Simulation summary

r2SCAN+rVV10 gives C17H19ClN2S (space group Pc, no. 7) an average electron effective mass of 4.70 m0.

r2SCAN predicts that Ca2 S6 Sc1 U1 (space group P21/c, no. 14) has an average electron effective mass of 3.30 m0.

r2SCAN gives Nb1 O5 Ta1 (space group P21/c, no. 14) an average electron effective mass of 0.96 m0.

r2SCAN+rVV10 gives CsTmBeSe3 (space group P21/m) an average electron effective mass of 0.54 m0.

r2SCAN predicts that Al1 Bi1 O6 Sr2 (space group P21/c, no. 14) has an average electron effective mass of 0.52 m0.

r2SCAN+U predicts that Cr3 Mn1 Na3 O8 (space group R-3m, no. 166) has an average electron effective mass of 2.00 m0.

r2SCAN gives Li2 O7 Os2 Sr1 (space group I4/mmm, no. 139) an average electron effective mass of 0.85 m0.

r2SCAN gives Cu2 In1 O4 Y1 (space group P-3m1, no. 164) an average electron effective mass of 0.54 m0.

r2SCAN+U gives Cr1 Mo1 O6 Sr2 (space group P21/c, no. 14) an average electron effective mass of 0.79 m0.

r2SCAN+rVV10 gives Rb2 Se1 (space group Pnma, no. 62) an average electron effective mass of 0.29 m0.

r2SCAN+rVV10 predicts that Sr3EuCl8 (space group I4/mmm) has an average electron effective mass of 0.79 m0.

r2SCAN+rVV10 gives C3H5N4NaO6 (space group P21/c, no. 14) an average electron effective mass of 22.00 m0.

r2SCAN gives B6 Na2 O11 Zn1 (space group C2/c, no. 15) an average electron effective mass of 0.63 m0.

r2SCAN+rVV10 predicts that beta-HgO2 has an average electron effective mass of 0.50 m0.

r2SCAN gives Ba3 Ca1 O6 Rh1 (space group R-3c, no. 167) an average electron effective mass of 5.40 m0.

r2SCAN+U gives Ca1 Na2 O9 P2 V1 (space group Pnma, no. 62) an average electron effective mass of 15.00 m0.